| Crystal | Space group | Functional | Remark | Formation energy [eV per atom] |
|---|---|---|---|---|
| lanthanum iridium palladium antimonide (LaIrPdSb2) | P4/nmm | HSE06 hybrid DFT | doubtful: it includes the strain energy of another functional's geometry | -1.06 |
| intermetallic MgZrNi2 | P4_2/mmc | PET-OMat-S (machine-learned potential) | - | -0.28 |
| Hf2Nb3Te4 | Cm | DFT (PBEsol) | - | -0.58 |
| intermetallic VFe3 | I4/mmm | mBEEF | doubtful: it includes the strain energy of another functional's geometry | -0.12 |
| copper gallium aluminum sulfide (Cu2GaAlS4) | I-4 | MACE-MPA-0 (machine-learned potential) | - | -0.71 |
| W2TiSiC4 | P3m1 | RPA@r2SCAN | - | 0.24 |
| Ti2Se3Te | P-6m2 | HSE06+D3(BJ) | doubtful: it includes the strain energy of another functional's geometry | -1.01 |
| VRuPd2 | P4/mmm | TM | - | -0.13 |
| Ti3In2 | R-3m | PET-OMat-S (machine-learned potential) | - | -0.10 |
| IrSb3Se3S5 | Cm | rSCAN | doubtful: it includes the strain energy of another functional's geometry | -0.27 |
| Hf4Si2CN | P-3m1 | MACE-MPA-0 (machine-learned potential) | - | -0.99 |
| AgAl3P2Se2 | P-4m2 | PET-OMat-S (machine-learned potential) | - | -0.61 |